{"compound": "In-site-doped In₂O₃ (Ia-3) with [Ti]/([Ti] + [In]) = 3.12% (9.5×10²⁰ cm⁻³)", "system": "periodic supercell, dopant charge state q = 0, site next to 6 O, undoped r2SCAN cell parameters, site point group 2, SOC not included", "method": "r2SCAN meta-GGA", "remark": "not checked against measurements; another form is close in energy, and other methods may prefer it", "EF relative to the CB edge (undoped host, equal number of excess electrons, jellium countercharge) [eV]": 1.212}
{"compound": "β-Ga₂O₃:Zr (C2/m, [Zr] = 6.3×10²⁰ cm⁻³, on 1.67% of Ga sites)", "system": "ordered neutral dopants, site CN = 6 (O neighbors), undoped-host lattice (r2SCAN), w/o SOC", "method": "r2SCAN meta-GGA", "remark": "not checked against measurements", "EF relative to the CB edge (undoped host, equal number of excess electrons, jellium countercharge) [eV]": 0.840}
{"compound": "InGaZnO₄ in the R3m structure with 11.1% Ce occupancy of the Ga positions (dopant density 1.4×10²¹ cm⁻³)", "system": "gallium and zinc occupying different crystal layers, neutral dopant superlattice, r2SCAN cell parameters of the undoped host, SOC excluded", "method": "TASK on r2SCAN geometries", "remark": "not checked against measurements; dopant states pin the Fermi level, so the carrier count is an estimate", "penetration of the Fermi level into the rigid conduction band of the undoped host filled with as many electrons [eV]": 0.491, "rigid-band density of states at the Fermi level of the undoped host at the same electron concentration [per eV per cm³]": 8.8e+20}
{"compound": "InAs (F-43m) with Sn on 3.12% of the In sites (5.6×10²⁰ cm⁻³)", "system": "periodic array of neutral dopants, at the undoped r2SCAN+rVV10 lattice, no spin-orbit coupling", "method": "TASK on r2SCAN geometries", "remark": "not checked against measurements", "penetration of the Fermi level into the rigid conduction band of the undoped host filled with as many electrons [eV]": 1.256, "rigid-band density of states at the Fermi level of the undoped host at the same electron concentration [per eV per cm³]": 3.1e+21}
{"compound": "bulk SiGe (F-43m) in which 1.56% of the silicon sites are occupied by antimony (impurity density 3.7×10²⁰ cm⁻³)", "system": "neutral dopants arranged periodically in an ordered alloy, fixed undoped r2SCAN cell, without spin-orbit interaction", "method": "HSE06 on r2SCAN geometries", "remark": "not checked against measurements", "Fermi level relative to the conduction band minimum [eV]": 0.153}
{"compound": "germanium (space group Fd-3m) with a substitutional arsenic concentration of 1.4×10²¹ atoms/cm³ (3.12 at.%)", "system": "periodic dopants in the neutral charge state, undoped r2SCAN lattice vectors, spin-orbit effects omitted, bottom of the conduction band taken at L", "method": "LAK on r2SCAN geometries", "remark": "not checked against measurements; the sampled k-points may miss some valleys", "EF relative to the CB edge (undoped host, equal number of excess electrons, jellium countercharge) [eV]": 0.483}
{"compound": "P-doped 3C-SiC (F-43m) with 3.12% of the C sites substituted (1.5×10²¹ cm⁻³)", "system": "periodically doped with neutral impurities, r2SCAN cell parameters from before doping, excluding SOC", "method": "r2SCAN meta-GGA", "remark": "not checked against measurements", "Fermi level relative to the conduction band minimum [eV]": 0.610}
{"compound": "bromine-doped SnO₂ (space group P42/mnm) with 2.08% of the oxygen substituted (1.1×10²¹ dopant atoms/cm³)", "system": "periodic array of neutral dopants, at the undoped r2SCAN lattice, site symmetry m, no spin-orbit coupling", "method": "r2SCAN meta-GGA", "remark": "not checked against measurements; another form is close in energy, and other methods may prefer it", "Fermi level relative to the conduction band minimum [eV]": 1.291}
{"compound": "As-doped 3C-SiC (F-43m) with 3.7% of the Si sites substituted (1.8×10²¹ cm⁻³)", "system": "periodically doped with neutral impurities, r2SCAN cell parameters from before doping, excluding SOC", "method": "HSE06 on r2SCAN geometries", "remark": "not checked against measurements", "EF relative to the CB edge (undoped host, equal number of excess electrons, jellium countercharge) [eV]": 0.745}
{"compound": "InGaZnO4 (R3m) with Hf on 25% of the Ga sites (3.1×10²¹ cm⁻³)", "system": "crystal with Ga and Zn in separate layers, periodic array of neutral dopants, at the undoped r2SCAN lattice, no spin-orbit coupling", "method": "r2SCAN meta-GGA", "remark": "not checked against measurements; the Fermi level is uncertain", "Fermi level relative to the conduction band minimum [eV]": 1.917}
{"compound": "Bi-doped SiGe (F-43m, 6.25% of Ge sites substituted, 1.5×10²¹ cm⁻³)", "system": "neutral dopants arranged periodically in an ordered alloy, fixed undoped r2SCAN cell, without spin-orbit interaction", "method": "r2SCAN meta-GGA", "remark": "not checked against measurements", "penetration of the Fermi level into the rigid conduction band of the undoped host filled with as many electrons [eV]": 0.359, "rigid-band density of states at the Fermi level of the undoped host at the same electron concentration [per eV per cm³]": 6.9e+21}
{"compound": "SnO₂ (P42/mnm) doped on the Sn site at an atomic ratio Ta/(Ta + Sn) = 3.12% (8.6×10²⁰ cm⁻³)", "system": "periodically doped with neutral impurities, r2SCAN cell parameters from before doping, excluding SOC", "method": "TASK on r2SCAN geometries", "remark": "not checked against measurements", "EF relative to the CB edge (undoped host, equal number of excess electrons, jellium countercharge) [eV]": 1.040}
{"compound": "β-Ga2O3 (C2/m) with Cl on 1.11% of the O sites (6.3×10²⁰ cm⁻³)", "system": "periodic array of neutral dopants, site beside 3 Ga (1 of them tetrahedral), at the undoped r2SCAN lattice, no spin-orbit coupling", "method": "LAK on r2SCAN geometries", "remark": "not checked against measurements", "Fermi level relative to the conduction band minimum [eV]": 0.817}
{"compound": "Sb-doped Ge (Fd-3m, 3.4×10²⁰ cm⁻³, 0.781 at.% substitutional Sb)", "system": "periodic dopants in the neutral charge state, undoped r2SCAN lattice vectors, spin-orbit effects omitted, bottom of the conduction band taken at L", "method": "LAK on r2SCAN geometries", "remark": "not checked against measurements; the sampled k-points may miss some valleys", "EF relative to the CB edge (undoped host, equal number of excess electrons, jellium countercharge) [eV]": 0.271}
{"compound": "GaAs (F-43m) with Sn on 6.25% of the Ga sites (1.4×10²¹ cm⁻³)", "system": "periodic array of neutral dopants, at the undoped r2SCAN lattice, no spin-orbit coupling", "method": "HSE06 on r2SCAN geometries", "remark": "not checked against measurements; the sampled k-points may miss some valleys", "EF relative to the CB edge (undoped host, equal number of excess electrons, jellium countercharge) [eV]": 0.833}
{"compound": "3C-SiC (F-43m) with As on 1.56% of the C sites (7.6×10²⁰ cm⁻³)", "system": "periodic array of neutral dopants, at the undoped r2SCAN lattice, no spin-orbit coupling", "method": "r2SCAN meta-GGA", "remark": "not checked against measurements; the Fermi level is uncertain", "Fermi level relative to the conduction band minimum [eV]": 0.393}
{"compound": "InGaZnO4 (R3m) with La on 25% of the Zn sites (3.1×10²¹ cm⁻³)", "system": "crystal with Ga and Zn in separate layers, periodic array of neutral dopants, at the undoped r2SCAN lattice, no spin-orbit coupling", "method": "HSE06 on r2SCAN geometries", "remark": "not checked against measurements", "penetration of the Fermi level into the rigid conduction band of the undoped host filled with as many electrons [eV]": 2.006, "rigid-band density of states at the Fermi level of the undoped host at the same electron concentration [per eV per cm³]": 3.2e+21}
{"compound": "4H polytype of SiC (P6₃mc) with arsenic substituted for 2.08% of its carbon atoms (1.0×10²¹ dopants per cm³)", "system": "periodically repeated neutral dopants, h site coordinated by 4 Si, r2SCAN lattice constants of the pristine host, site symmetry 3m, no SOC", "method": "r2SCAN meta-GGA", "remark": "not checked against measurements; another form is close in energy, and other methods may prefer it; the Fermi level is uncertain", "Fermi level relative to the conduction band minimum [eV]": 0.309}
{"compound": "P-doped SiGe (F-43m, 6.25% of Si sites substituted, 1.5×10²¹ cm⁻³)", "system": "neutral dopants arranged periodically in an ordered alloy, fixed undoped r2SCAN cell, without spin-orbit interaction", "method": "TASK on r2SCAN geometries", "remark": "not checked against measurements", "penetration of the Fermi level into the rigid conduction band of the undoped host filled with as many electrons [eV]": 0.369, "rigid-band density of states at the Fermi level of the undoped host at the same electron concentration [per eV per cm³]": 6.4e+21}
{"compound": "bulk GaAs (F-43m) in which 1.56% of the arsenic sites are occupied by tellurium (impurity density 3.4×10²⁰ cm⁻³)", "system": "periodically doped with neutral impurities, r2SCAN cell parameters from before doping, excluding SOC", "method": "r2SCAN meta-GGA", "remark": "not checked against measurements; the sampled k-points may miss some valleys", "Fermi level relative to the conduction band minimum [eV]": 0.611}
{"compound": "InGaZnO₄ in the R3m structure with 25% W occupancy of the Ga positions (dopant density 3.1×10²¹ cm⁻³)", "system": "ordered uncharged dopants of point symmetry m, crystal with separate gallium and zinc layers, r2SCAN-optimized lattice of the undoped material, spin-orbit effects ignored", "method": "HSE06 on r2SCAN geometries", "remark": "not checked against measurements; another form is close in energy, and other methods may prefer it; dopant states pin the Fermi level, so the carrier count is an estimate", "penetration of the Fermi level into the rigid conduction band of the undoped host filled with as many electrons [eV]": 0.651, "rigid-band density of states at the Fermi level of the undoped host at the same electron concentration [per eV per cm³]": 9.8e+20}
{"compound": "bulk InP (F-43m) in which 1.56% of the phosphorus sites are occupied by tellurium (impurity density 3.1×10²⁰ cm⁻³)", "system": "periodic doping, neutral charge state, lattice vectors held at pristine r2SCAN+rVV10 values, SOC off", "method": "r2SCAN meta-GGA", "remark": "not checked against measurements; the sampled k-points may miss some valleys", "EF relative to the CB edge (undoped host, equal number of excess electrons, jellium countercharge) [eV]": 0.819}
{"compound": "germanium (space group Fd-3m) with a substitutional antimony concentration of 1.4×10²¹ atoms/cm³ (3.12 at.%)", "system": "periodic dopants in the neutral charge state, undoped r2SCAN lattice vectors, spin-orbit effects omitted, bottom of the conduction band taken at L", "method": "r2SCAN meta-GGA", "remark": "not checked against measurements", "penetration of the Fermi level into the rigid conduction band of the undoped host filled with as many electrons [eV]": 0.530, "rigid-band density of states at the Fermi level of the undoped host at the same electron concentration [per eV per cm³]": 7.2e+21}
{"compound": "InGaZnO₄ in the R3m structure with 25% Si occupancy of the Zn positions (dopant density 3.1×10²¹ cm⁻³)", "system": "gallium and zinc occupying different crystal layers, neutral dopant superlattice, r2SCAN cell parameters of the undoped host, SOC excluded", "method": "HSE06 on r2SCAN geometries", "remark": "not checked against measurements; the Fermi level is uncertain", "Fermi level relative to the conduction band minimum [eV]": 2.803}